First-principles data

| Compound | Space group | System | Functional | Remark | Result |
|---|---|---|---|---|---|
| alpha-quartz SiO2 | - | Fe_i defect, net spin 3 μB at charge -1 and 2 μB at charge -2, in a metastable form at charge -2 | DD-r2SCAN | one vibration describes it poorly; such values missed their lab check | Huang Rhys factor (charge -1, from the geometry of charge -2) 39; effective phonon energy (charge -1, along the -1/-2 configuration coordinate) 32 meV; effective phonon energy (charge -2, along the -1/-2 configuration coordinate) 30 meV; emission width at 0 K (hole capture at charge -2) 0.50 eV |
| monoclinic HfO2 | P2_1/c | P_O defect, on the O site with 3 Hf neighbours at a mean 2.08 Å, net spin 0 μB at charge +3 and 1 μB at charge +2, in a metastable form at charge +3 | DD-r2SCAN | it has rearranged away from the named sites; one charge is never the lowest (negative U); one vibration describes it poorly; such values missed their lab check | Huang Rhys factor (charge +3, from the geometry of charge +2) 37; effective phonon energy (charge +3, along the +3/+2 configuration coordinate) 58 meV; Huang Rhys factor (charge +2, from the geometry of charge +3) 51; effective phonon energy (charge +2, along the +3/+2 configuration coordinate) 27 meV; emission width at 0 K (electron capture at charge +3) 0.41 eV |